Measurements on V2O5 (Pmmn) find a formation enthalpy of -1552 kJ/mol, or -2.298 eV/atom (298 K). According to r2SCAN+D3(BJ), beta-vanadium pentoxide has a ΔEf of -2.47 eV/atom.
According to PBEsol, AlInGe2O7 [Imma] has a ΔEf of -1.93 eV/atom.